Calculations on sulvanite-type Cu3TaSe4 with HSE06 yield a theoretical E_g^dir of 3.10 eV, a theoretical band gap with SOC of 2.49 eV, a mass per unit volume of 6.00 g/cm3 and an energy above the lowest-energy combination of other phases of -127 meV/atom. As measured, Cu3TaSe4 (P-43m) has a band gap of 2.35 eV (sulvanite). With r2SCAN, we obtain for Ni3Ge2 in Pmmn, orthorhombic a magnetic moment of 0.0 μB per atom. Calculations on AgCuO3 in Cc, monoclinic with r2SCAN yield a shear modulus G of 46 GPa and a modulus of elasticity in tension of 119 GPa. Calculations on Lu3GeS2 in Immm, orthorhombic with r2SCAN yield a magnetic moment of 0.0 μB per atom.